Compound, Space group, Case, Theory, Remark, Result
Au2Ag8InSb, C2/m, at 5 GPa, PBEsol, -, volume per atom 17.0 Å^3/atom
LiRhS2, #164, -, WC, -, me* 0.59 mₑ
InGa3AlSb5, #160, +2% biaxial strain parallel to (0001), optB88-vdW, doubtful: the gap is so narrow that the bands may be crossed or inverted, calculated E_gap 0.05 eV
Ti2Pt2S6TeSe, #8, -, HSE06+D3(BJ), -, me* 0.49 mₑ